{"compound": "(C6H10N2)(ClO4)2", "space_group": "P-1", "method": "r2SCAN+rVV10 shifted to the HSE06 gap", "principal index of refraction at λ = 589 nm with vibration direction 35° from c": 1.58, "RI at 589 nm (vibration direction 25° from b)": 1.76, "principal refractive index at 589 nm (47° from a)": 1.77}
{"compound": "Rb2NbCl4F2", "space_group": "C2/m", "method": "r2SCAN+rVV10 shifted to the HSE06 gap", "principal refractive index at 589 nm (7° from a)": 1.65, "n (E ∥ b, λ = 589 nm)": 1.75, "principal refractive index at 589 nm (axis nearly normal to the ab plane)": 1.76}
{"compound": "NaCrTiO4", "space_group": "Imma", "method": "r2SCAN+U shifted to the HSE06 gap", "index of refraction for a-polarized light (589 nm)": 2.12, "n (E ∥ b, λ = 589 nm)": 2.07, "index of refraction along c at a wavelength of 589 nm": 2.13}
{"compound": "Na4IrO4", "space_group": "I4/m", "method": "r2SCAN shifted to the HSE06 gap", "ordinary index n_o at 589 nm (E ⊥ c)": 2.34, "index of refraction along c at a wavelength of 589 nm": 1.82}
{"compound": "LaAuOSe", "space_group": "P21", "method": "r2SCAN+rVV10 shifted to the HSE06 gap", "index of refraction along c at a wavelength of 589 nm": 2.94, "n (E ∥ b, λ = 589 nm)": 3.04, "index of refraction for a-polarized light (589 nm)": 3.29}
{"compound": "vanadocene (C10H10V)", "method": "r2SCAN+rVV10 shifted to the HSE06 gap", "principal refractive index at 589 nm (4° from a)": 1.80, "n (E ∥ b, λ = 589 nm)": 1.81, "principal refractive index at 589 nm (axis nearly normal to the ab plane)": 1.81}
{"compound": "Ti2ON2", "space_group": "P1", "method": "r2SCAN shifted to the HSE06 gap", "principal refractive index at 589 nm (11° from a)": 3.26, "principal index of refraction at λ = 589 nm with vibration direction 33° from c": 3.32, "RI at 589 nm (vibration direction 64° from b)": 3.40}
{"compound": "Zn2PtO4", "space_group": "Imma", "method": "r2SCAN shifted to the HSE06 gap", "index of refraction for a-polarized light (589 nm)": 2.23, "n (E ∥ b, λ = 589 nm)": 2.37, "index of refraction along c at a wavelength of 589 nm": 2.31}